Computed values

(0001) face of alpha-quartz SiO2 bearing 9.7 fluorine atoms per square nanometer, etch step (*O)2SiF2 + CHF3(g) → (*O)SiF3 + *OCHF2 (CHF3 breaking the Si-O back bond), 1.44 nm² cell; RPBE//r²SCAN+rVV10 (remark: r2SCAN+rVV10 missed its lab check on barriers); forward barrier from the adsorbed state 3.58 eV; ETS (relative to separated reactants) 3.69 eV; reverse activation energy 1.29 eV; overall energy barrier (largest rise from any state to a later one) 3.69 eV
dimer-reconstructed Si(100)-(2×1) surface with each dimer atom capped by one H, etch step (*Si)2(*SiH)SiH + HF(g) + NH3(g) → (*Si)2(*SiH)SiF + H2(g) + NH3(g) (HF replacing H, with NH3 as the proton's relay), 1.18 nm² cell; ωB97M-V//r²SCAN+rVV10 (remark: r2SCAN+rVV10 missed its lab check on barriers; a barrierless path may exist; a higher saddle may lie on the way; the saddle covers only a later part of the step); activation energy Ea, referenced to the adsorbed state 0.77 eV; ETS relative to the separated reactants -0.11 eV
Si(001) 2×1 surface without co-adsorbates, reaction CH3* + H* → CH4(g) (recombinative desorption) at the two atoms of one dimer (Si-CH3 and Ge-H), 2.36 nm² cell; rev-vdW-DF2//r²SCAN+rVV10 (remark: r2SCAN+rVV10 missed its lab check on barriers; a higher saddle may lie on the way; other bonds change too; the surface rearranged as it relaxed); activation energy barrier (Ea) 2.12 eV; backward barrier from the adsorbed products 1.14 eV